Formula & Case & Functional & Remark & Result \\
\hline
hydroxylated α-Al2O3(0001), with 15.3 bridging OH per nm² & surface O atom (bonded to H and 2 Al, and to Ti of the adsorbate; donating 2 H bonds to O; 0.1 Å above the adsorbate-free surface's top heavy atom) beside intact adsorbed Ti(OiPr)4, coverage 0.73 per nm² & PBEsol ΔSCF on r2SCAN+rVV10 geometries & its lab check passed, but had no case like this & O 1s core-electron binding energy (CEBE) from the adsorbate-free substrate's vacuum level on a scale anchored to one measured line 535.57 eV; O 1s relative binding energy (substrate line set to zero) 1.23 eV \\
silanol-terminated SiO2 (α-cristobalite, (101) face) with 4.9 single ≡Si–OH sites per nm² & O atom (in CF2O; bonded to C, and to Si of the surface) of reacted COF2 (turned into CHF2O2 (with OH from the slab, on Si)), adsorption density 0.61 nm⁻² & PBEsol ΔSCF on r2SCAN+rVV10 geometries & its lab check passed, but had no case like this; other products may be lower & O 1s core-electron binding energy (CEBE) from the adsorbate-free substrate's vacuum level on a scale anchored to one measured line 538.90 eV; O 1s relative binding energy (substrate line set to zero) 0.95 eV \\
InGaZnO4 (amorphous, bare surface) & surface O atom (bonded to H, Zn, In and Ga; donating an H bond to O; 1.9 Å below the adsorbate-free surface's top heavy atom) beside reacted H2O (split into OH (on Ga and In) and H (on O)), adsorption density 0.86 nm⁻² & HSE06 ΔSCF on r2SCAN+rVV10 geometries & its lab check passed, but had no case like this; one small patch, and a learned potential made the glass; other products may be lower & O 1s core-electron binding energy (CEBE) from the adsorbate-free substrate's vacuum level on a scale anchored to one measured line 537.56 eV; O 1s relative binding energy (substrate line set to zero) 1.51 eV \\
(2×2)-O_hcp/Ru(0001) at θ_O = 0.25 & surface O atom (bonded to 3 Ru, and to B of the adsorbate; 0.1 Å above the adsorbate-free surface's top heavy atom) beside intact adsorbed BMe3, adsorption density 0.99 nm⁻² & PBEsol ΔSCF on r2SCAN+rVV10 geometries & its lab check passed, but had no case like this & O 1s binding energy (referenced to the Fermi level, calibrated to one measured line) 530.95 eV \\